Simulation summary

DFT-r2SCAN run on an extra P atom in amorphous Ta4N5, relaxed from the largest voids, mean over sites (remark: not checked against measurements; a learned potential made the glass; an estimate, as the glass settled further at some sites) finished: solution energy relative to bulk P = -0.12 eV
DFT-r2SCAN run on AlTi2C in P6_3/mmc, No. 194, Nb_Ti defect (remark: not checked against measurements) finished: solution energy of Nb relative to bulk Nb and bulk Ti = 0.29 eV
HSE06 on r2SCAN geometries run on added Ti atom in a-SiN:H (H content 20 at.%), charge +1, Fermi level at mid-gap, mean over cells' lowest sites (remark: not checked against measurements; the glass is a bond-switching model) finished: solution energy referenced to the isolated Ti atom = -5.08 eV
r2SCAN+rVV10 on r2SCAN geometries run on interstitial Pt in amorphous InGaZnO4, charge +3, Fermi level at mid-gap, mean over cells' lowest sites (remark: not checked against measurements; a learned potential made the glass) finished: solution energy relative to bulk Pt = 0.76 eV, solution energy referenced to the isolated Pt atom = -5.35 eV
RPBE on rescaled r2SCAN geometries run on IrO2 in P4_2/mnm, No. 136, N_i defect, most stable site, N takes a site of O and pushes that atom out, N next to 1 O, host O displaced off the lattice sites, N taken from NH3 with release of H2 (remark: not checked against measurements) finished: solution energy without ZPE correction = 5.00 eV, heat of solution with the ZPE correction calculated in r2SCAN = 4.63 eV
HSE06 on r2SCAN geometries run on single Mo impurity atom in glassy SiOₓ with x = 1.75, charge +3, Fermi level at mid-gap, mean over cells' lowest sites (remark: not checked against measurements; the glass is a bond-switching model) finished: solution energy referenced to the isolated Mo atom = 4.49 eV
RPBE on r2SCAN geometries run on Al3Ni2 in P-3m1, No. 164, Ca_Al defect, the lowest of the inequivalent sites, rich limits set by the pure elements or spontaneous vacancies, ignoring other compounds (remark: not checked against measurements) finished: defect formation energy of dissolved Ca, Ni-rich chemical potentials, bulk Ca reference = 1.38 eV, defect formation energy of dissolved Ca, Al-rich chemical potentials, bulk Ca reference = 2.37 eV
r2SCAN+rVV10 on rescaled r2SCAN geometries run on TiN in Fm-3m, No. 225, bound C–vacancy pair, with the vacancy on the N site,, C next to 6 Ti, including the vacancy's formation, C taken from diamond, removed N referred to the pure element (remark: not checked against measurements) finished: solution energy without ZPE correction = 1.70 eV
DFT-r2SCAN run on RhSi in Pnma, Mo on Si's site (remark: not checked against measurements) finished: solution energy of Mo relative to bulk Mo and bulk Si = 3.59 eV
PBEsol on r2SCAN geometries run on interstitial Mo in amorphous SrTiO3, charge +6, Fermi level at mid-gap, mean over cells' lowest sites (remark: not checked against measurements; a learned potential made the glass; this method may prefer other sites) finished: solution energy relative to bulk Mo = 0.21 eV, solution energy referenced to the isolated Mo atom = -6.90 eV
r2SCAN+rVV10 on r2SCAN geometries run on low-density a-SiO2 with one extra Rh atom, charge 0, mean over cells' lowest sites (remark: not checked against measurements; the glass is a bond-switching model) finished: solution energy relative to bulk Rh = 3.89 eV, solution energy referenced to the isolated Rh atom = -1.90 eV
DFT-r2SCAN run on CoSi2 in Fm-3m, No. 225, Ga_i defect (remark: not checked against measurements; a lower, disordered structure isn't counted; it pushes an atom of Co off its site) finished: solution energy of Ga relative to bulk Ga = 1.70 eV